Computed values

Q: What does r2SCAN+rVV10 give for CsKCl2 (space group P4/mmm)?
A: The net magnetic moment is 0.00 μB per atom.

Task: estimate the r2SCAN result for SnIrLi2 (space group F-43m, no. 216).
Answer: net magnetic moment 0.00 μB per atom

Q: What does r2SCAN+rVV10 give for Ru2YSi2 (space group I4/mmm, no. 139)?
A: The net magnetic moment is 0.00 μB per atom.

Task: estimate the PBE result for ordered InTe0.5Se0.5 (space group R-3m, no. 166).
Answer: net magnetic moment 0.00 μB per atom

Q: What does r2SCAN+D4 give for BiCO2I3 (space group P4mm)?
A: The net magnetic moment is 0.00 μB per atom.

Q: What does r2SCAN give for Sr4Zr3C10N20 (space group Pc, no. 7)?
A: The net magnetic moment is 0.00 μB per atom.

Q: What does PBEsol give for BaHg2Tl2 (space group P4/nmm)?
A: The net magnetic moment is 0.00 μB per atom.

Task: estimate the optB86b-vdW result for SnInBr3 (space group R-3, no. 148).
Answer: net magnetic moment 0.00 μB per atom